First-principles data

With rev-vdW-DF2//r2SCAN+rVV10, we obtain for Mo(CO)6 adsorbed on a full inhibitor layer of acetylacetone (enol) (bound by Hacac → C5H7O2* + ½ H2; 2.7 per nm²), less one molecule per cell, on bare (110) face of tungsten (1.48 nm² periodic slab model) (remark: not checked against measurements; the adsorbed molecule has taken so much charge that it has all but reacted) a molecular adsorption energy (negative if bound) of -4.81 eV.
With RPBE, we obtain for Re at the Σ5 (210)[001] symmetric tilt grain boundary in bcc Mo (one solute atom per 0.89 nm²) (remark: only its sign in r2SCAN was checked against measurements) a Rice-Wang change in the work of separation per solute atom (negative if embrittling) (solute left where the cleavage finds it) of 0.27 eV.
Calculations on a Zn atom (bonded to 5 O; 3.94 Å from the defect) at an O vacancy holding two H (charge +2; as one H on metal and a hydroxyl; the missing O was bonded to 2 Ga and 1 Zn; nearest metals Ga at 1.8 Å, Zn at 1.9 Å, Ga at 2.4 Å, In at 2.8 Å and Zn at 3.6 Å) in amorphous phase of InGaZnO4 (270 K/ps quench) with LAK on r2SCAN geometries (remark: such values missed their lab check; a learned potential made the glass; includes a lasting rearrangement of the glass) yield a quadrupole coupling C_Q of ⁶⁷Zn of -20.3 MHz.
With ωB97X-D3(BJ), we obtain for gaseous InH3(OH2)⁻ (doublet, in loosely held pieces, anion of: aquatrihydridoindium) a shortest In-H distance of 1.778 Å and a In-O distance of 3.610 Å.
Calculations on H2 adsorbed on β-Si3N4(0001) with 6.0 OH and 6.0 NH per nm², carrying the product of O-H* + MoO2(acac)2 → O-MoO2(acac)* + Hacac (1.50 nm² periodic slab model) with HSE06-D3(BJ)//r2SCAN+rVV10 (remark: not checked against measurements; the slab has a lower form) yield a molecular adsorption energy (negative if bound) of -0.06 eV.
Calculations on an unsupported 16-cation-layer (011) slab cleaved from ferroelectric o-HfO2 (Pca21) (c as the polar axis, unpassivated, surface polarity assigned as cleaved) with PBEsol on r2SCAN+rVV10 geometries (remark: not checked against measurements; the film left that phase as it relaxed, and what it became depends on the search; the phase may yet survive in DFT; a lower form may have been missed) yield an excess energy per surface area (mean of both faces, relative to the crystal) of 1.599 J/m², an energy relative to the bulk monoclinic (P21/c) phase of 291.7 meV per cation and a vacuum level at the polarization's positive face minus that at its negative face of 0.00 eV.
With HISS, we obtain for the N_O defect in a-In-Ga-Zn-O with a cation ratio of In:Ga:Zn = 1:1:4 (for E_F at the conduction band minimum and ½N2 and ½O2 reservoirs, at the oxygen site formerly bound to zinc at 1.97 and 1.97 Å and indium at 2.08 and 2.48 Å) (remark: a learned potential made the glass; not checked against measurements, and a related check on crystals missed; one site in one model) a formation energy (charge +1) of 5.84 eV and a formation energy (charge -1) of 3.76 eV.
Calculations on the gas-phase reaction WO2I2 + H2 → WO2HI + HI with transition-state theory on r2SCAN-D4//PBE0-D3(BJ) (remark: not checked against measurements) yield a log10 of the rate per molecule in s⁻¹ under 100 Pa of the co-reactant (200 °C) of -11.5, a log10 of the rate per molecule in s⁻¹ under 100 Pa of the co-reactant (300 °C) of -8.8 and a log10 of the rate per molecule in s⁻¹ under 100 Pa of the co-reactant (400 °C) of -6.9.
Calculations on oxygen vacancy near the SiO2/GaN(1-100) interface (4.3 Å inside amorphous SiO2 from interface 2, site coordinated by 2 Si, Fermi level at the valence band maximum of GaN, relative to O2 molecules) with hybrid DFT (HSE06) (remark: one site in one model; not checked against measurements) yield a formation energy (charge +1) of 3.38 eV and a formation energy (charge 0) of 5.21 eV.
With HSE06-D3(BJ)//r2SCAN+rVV10, we obtain for the reaction BH3(g) + H* → BH2* + H2(g) (exchange with a surface group; the two bonds swap partners) at a surface Si atom on biaxially strained H-covered Si(001)-(2×1), ε = +1.5% (2.44 nm² simulation cell) (remark: not checked against measurements) an adsorption energy before reaction (negative if bound) of -0.93 eV, a reaction energy (from the separated reactants to the separated products) of -0.10 eV, a reaction energy (from the separated reactants to the adsorbed products, before desorption) of -0.11 eV and a desorption energy of the gaseous product of 0.01 eV.
With DFT (PBEsol), we obtain for Sb on In's site in zinc-blende InP (space group F-43m) (neutral) (remark: from a small supercell, whose images affect the defect strongly) a distance from Sb to P (the 4 nearest P) of 2.67 Å.
Calculations on Rh(Me-amd) adsorbed on Si-terminated MnP-type RhSi(011) (axes b < a < c) (Me-amd: N,N'-dimethylacetamidinate) with rev-vdW-DF2 yield a net Bader charge on the adsorbate of -0.95 e, a work function change on adsorption (one adsorbate per 1.58 nm²) of -0.89 eV and a highest harmonic wavenumber of the adsorbate of 3077 cm-1.
Calculations on the reaction O-H* + HfCl4 → O-HfCl3* + HCl at a full inhibitor layer of trimethoxy(propyl)silane (bound by Si(nPr)(OMe)3 + H* → SiC5H13O2* + CH4O; 2.3 per nm²), less one molecule per cell, on hydroxylated monoclinic ZrO2 (-111) surface with a bridging OH density of 4.5 nm⁻² (1.33 nm² supercell, gas pressure 10 Pa) with transition-state theory on ωB97M-V//r2SCAN+rVV10 (remark: not checked against measurements; no saddle was found; the products lie above the transition state; with estimated vibrations) yield a log10 of the reaction probability per collision (250 °C) of 0.0.
With transition-state theory on ωB97M-V//r2SCAN+rVV10, we obtain for the reaction [C2H5O]* + Mo(cht)(CO)3 → [C2H5O]Mo(cht)(CO)2* + CO (Mo(cht)(CO)3 = tricarbonyl(cycloheptatriene)molybdenum) at a full inhibitor layer of ethanol (bound by EtOH + OH* → C2H5O* + H2O; 5.4 per nm²) on amorphous Al2O3 with 7.2 OH/nm² (1.11 nm² supercell, gas pressure 10 Pa) (remark: not checked against measurements; a spectator ligand has slipped on or left its metal; an unconfirmed saddle; one patch of a glass that a learned potential made; the slab has a lower form; with estimated vibrations) a Arrhenius activation energy of the reaction from the adsorbed state (250 °C) of 2.26 eV, a log10 of the rate constant of the reaction from the adsorbed state in s⁻¹ (250 °C) of -9.9, a log10 of the reverse rate constant in s⁻¹ (250 °C) of 5.2 and a log10 of the reaction probability per collision (250 °C) of -21.5.
Calculations on the reaction O-H* + HfI4 → O-HfI3* + HI at a full inhibitor layer of bis(dimethylamino)dimethylsilane (bound by SiMe2(NMe2)2 + H* → SiC4H12N* + C2H7N; 2.1 per nm²) on amorphous SiO2 with 4.1 OH/nm² (1.45 nm² supercell, gas pressure 10 Pa) with transition-state theory on ωB97M-V//r2SCAN+rVV10 (remark: not checked against measurements; one patch of a glass that a learned potential made; the slab has a lower form; with estimated vibrations) yield a log10 of the net rate per site in s⁻¹, ignoring competing reactions (150 °C) of 3.1, a log10 of the net rate per site in s⁻¹, ignoring competing reactions (250 °C) of 2.3 and a log10 of the net rate per site in s⁻¹, ignoring competing reactions (350 °C) of 1.7.
With DFT (r2SCAN), we obtain for a free-standing 2.9 nm thick (100) film of CuAl2 (space group I4/mcm) (29 atomic layers, both faces Al-terminated and cut 1.09 Å above the next Al layer, 300 K, current along [001], by projection on atomic spheres) a share of the ballistic conductance carried by surface states (over 75% of their weight within 5 Å of the surface) of 1 %.
Calculations on adsorbed OH on the Ni/Si-terminated (111) surface of NiSi (periodic surface cell of 1.16 square nanometres) with rev-vdW-DF2 (remark: the surface itself rearranges; may be far too high, as forms that rebuild the surface were set aside) yield a work function (13.8 per nm²) of 4.66 eV, a mean Bader charge per adsorbate (13.8 per nm²) of -0.80 e, a work function (14.7 per nm²) of 4.46 eV and a mean Bader charge per adsorbate (14.7 per nm²) of -0.80 e.
Calculations on a Se substitutional on Si in zinc-blende SiGe (ordered compound, not a random alloy, M_tot(q = +2) = 0 μB, M_tot(q = +1) = 1 μB) with DD-r2SCAN (remark: such values missed their lab check) yield a vertical emission energy if radiative (electron capture at charge +2) of 0.72 eV, a vertical photoionization energy (electron release from charge +1) of 0.78 eV, a vertical emission energy if radiative (hole capture at charge +1) of 0.31 eV and a vertical photoionization energy (hole release from charge +2) of 0.38 eV.
Calculations on the loosely packed step along the [1-100] direction on the (0001) facet of hexagonal Ru (space group P63/mmc) (stepped (1 1 -2 14) face without reconstruction, monolayer steps, 9.4 Å terrace width, two alternating steps averaged, mean of the 9-coordinate Ru atoms counting bonds up to 3.15 Å) with DFT (PBEsol) yield an outward displacement from the bulk site (normal to the vicinal surface) of -0.07 Å, a mean change in its bond lengths from the bulk of -1.2 % and a centre of its occupied d states (relative to the Fermi level) of -2.79 eV.
With RPBE, we obtain for high-Σ asymmetric grain boundary in fcc Cu (Σ75, 52.2°, planes (3 -4 0)/(2 -11 10)) with interstitial N (site ranked 82 of 90 by stability with a machine-learned interatomic potential (1 = most stable), 1.04 solute atoms/nm²) (remark: not checked against measurements) a segregation energy from its most stable site in bulk Cu (negative if bound) of 0.02 eV.
Calculations on ferroelectric Pca21-phase ZrO2 with uncompensated V_O (1.56% of O sites) (mechanically free, Zr32O63 cell, homogeneous polarization reversal along the pathway through the tetragonal polymorph) with r2SCAN+rVV10 yield a mean travel of the anions relative to the cations of 0.595 Å and an effective charge of an anion over its travel of -1.97 e.
With B3LYP-D4/C-PCM, we obtain for the second transition state in the aqueous cleavage of the Si-C bond of SiF3-CH(SiH3)2 (a cluster model of SiC or SiCO) by acid hydrolysis with H3O⁺ (3 further explicit waters, etchant at 1 mol/L, associative path; at this point: Si-O forms, Si-C breaks and H transfer) a Si-C distance (bond to the leaving group) of 2.003 Å and a magnitude of the imaginary frequency of 190 cm-1.
With r2SCAN+rVV10, we obtain for the reaction O-H* + SiMe2(NMe2)2 → O-SiMe2(NMe2)* + HNMe2 (SiMe2(NMe2)2 = bis(dimethylamino)dimethylsilane) on amorphous TiO2 with 4.1 OH/nm² (1.46 nm² periodic slab model) (remark: one patch of a glass that a learned potential made) a length of the new Si-O bond in the product of 1.65 Å.
Calculations on Fe on Cd's site at the I2 stacking fault on (0001) in CdS (space group P63mc) (charge +1) with DFT (r2SCAN) yield a magnetic moment of Fe (on the site nearest the fault plane) of 3.81 μB and a magnetic moment of Fe (far from the fault) of 3.82 μB.